r2SCAN gives Ru2MnGa in Fm-3m (same cell size and shape as Co2MnGa) a DOS within ~0.2 eV of EF of 0.258 states/eV per atom, a mean magnitude of the group velocity on the Fermi surface of 4.277 10⁵ m/s, an electron spin polarization in an energy window around EF of 65.19 % and a highest spin moment of any atom of 2.514 μB.
PBEsol gives NbMoCN in P-6m2 a DOS within ~0.2 eV of EF of 0.305 states/eV per atom, a G_Hill of 221.2 GPa, a Young's modulus E in the Hill approximation of 545.2 GPa, an elastic tensor component C11 of 551.0 GPa, an elastic tensor component C12 of 202.2 GPa and an elastic tensor component C13 of 202.3 GPa.
PBEsol gives ErCu4In in F-43m a DOS within ~0.2 eV of EF of 1.291 states/eV per atom and an electron spin polarization in an energy window around EF of -77.57 %.
PBEsol predicts that ordered CGe0.4Si0.6 in Imm2 has a DOS within ~0.2 eV of EF of 0.312 states/eV per atom.